compound & case & functional & remark & result \\
\hline
(W, N) co-doped anatase TiO$_{2}$ (1 W_Ti + 2 N_O in 16 f.u.) & unstressed, most stable arrangement identified, Pm space group & DD-PBE0 on r2SCAN+rVV10 geometries & not checked against measurements & calculated band gap 3.0 eV \\
Al$_{0.75}$Sc$_{0.25}$N in the flat-layer P6_3/mmc-type hexagonal structure (planarity imposed), with Mg on 2.08% and Zr on 2.08% of cation sites & 0 GPa, Al$_{34}$Sc$_{12}$ZrMgN$_{48}$ quasirandom supercell, single configuration & PBEsol & the same calculation in HSE06 missed its lab check & calculated band gap (counting any defect levels) 1.8 eV \\
perovskite BaZrO$_{3}$ supercell of 8 formula units with 2 Zr replaced by Sc and 1 O removed & lowest-energy ordering among those sampled, stress-free cell, SG Amm2 & LDA & not checked against measurements & calculated band gap 2.9 eV \\
polar orthorhombic (Pca21) ZrO$_{2}$ with Be on 3.12% of the cation sites and compensating vacancies on 1.56% of the O sites & Zr$_{31}$BeO$_{63}$ SQS supercell, one configuration, matched to the polar phase's (111) plane at +2% biaxial strain, own lowest-energy orientation & HSE06 on r2SCAN+rVV10 geometries & not checked against measurements & calculated band gap (counting any defect levels) 5.3 eV \\